| crystal | system | functional | remark | segregation energy from the same sort of site in bulk RuAl (negative if bound) (most stable site) [eV] |
|---|---|---|---|---|
| P_Al substitution at the Σ3 (112)[1-10] STGB in CsCl-type RuAl | 1.15 solute atoms per nm² | RPBE | not checked against measurements; the solute's site lies off the boundary plane | 0.01 |